{"compound": "SrSn3Sb4", "space_group": "Pnma", "system": "(001) surface", "method": "r²SCAN", "remark": "on the Sn side of (001), with the saddle 0.67 eV below the gas", "barrier to splitting gaseous H2O in r2SCAN [eV]": 0.00}
{"compound": "orthorhombic Ti5Nb5Ge6", "space_group": "Amm2, orthorhombic", "system": "(100) facet", "method": "RPBE", "adsorption energy of N by RPBE [eV]": -2.33}
{"compound": "cubic ZrP (zirconium monophosphide)", "space_group": "Fm-3m, cubic", "system": "(100) facet", "method": "RPBE", "adsorption energy of N by RPBE [eV]": 0.43}
{"compound": "orthorhombic HoNiSi2", "space_group": "Cmcm, orthorhombic", "method": "r²SCAN", "remark": "4f moments left out", "magnetic moment [μB/atom]": 0.00}
{"compound": "tetragonal HfMn2Al5", "space_group": "I4/mmm, tetragonal", "method": "r²SCAN", "formation energy [eV/atom]": -0.39}
{"compound": "orthorhombic Ti3PdZn2", "space_group": "Pmmm, orthorhombic", "method": "r²SCAN", "largest atomic moment [μB]": 0.74, "magnetisation [T]": 0.00, "size of the spin polarisation at Fermi level [%]": 0.00}
{"compound": "MgAl2O4 spinel", "space_group": "Fd-3m", "method": "r²SCAN", "formation energy [eV/atom]": -3.25, "observed": "formation enthalpy = -2300.3 kJ/mol, or -3.4059 eV/atom (spinel, 298 K, assessed for consistency with phase equilibria)"}
{"compound": "monoclinic Pb2Ti3O8", "space_group": "C2/m, monoclinic", "system": "wavelength: 365, thickness: 1000, diameter: 30, bias: 2, gap: HSE06, bands: semilocal", "method": "AMSET (on r2SCAN's bands)", "mobility of electrons in the photodiode [cm²/(V s)]": 13.1, "mobility of holes in the photodiode [cm²/(V s)]": 41.4}
{"compound": "orthorhombic La3Ni", "space_group": "Pnma, orthorhombic", "system": "(031) facet, spin-restricted", "method": "r2SCAN+rVV10", "surface energy [J/m2]": 0.98}
{"compound": "triclinic Au3Al(NO2)4(NO3)16", "space_group": "P-1, triclinic", "system": "(1-20) facet", "method": "r2SCAN+rVV10", "surface energy [J/m2]": 0.21}
{"compound": "orthorhombic Mn5GeSi2", "space_group": "Cmcm, orthorhombic", "system": "(110) facet", "method": "r2SCAN+rVV10", "work function [eV]": 4.82}
{"compound": "Tm2MnGe4O12", "space_group": "Cmme", "method": "r2SCAN+U", "bulk modulus [GPa]": 136}
{"compound": "monoclinic Zr5Se8", "space_group": "Cm, monoclinic", "method": "r²SCAN", "magnetic moment [μB/atom]": 0.00}
{"compound": "triclinic FeIrSb4C6O6F26", "space_group": "P1, triclinic", "method": "HSE", "calculated band gap [eV]": 3.15}
{"compound": "orthorhombic Sc6GeS4", "space_group": "Cmcm, orthorhombic", "method": "r²SCAN", "volume [Å³/atom]": 18.8}
{"compound": "orthorhombic Y4NiGa3", "space_group": "Pmm2, orthorhombic", "method": "r²SCAN", "formation energy [eV/atom]": -0.62}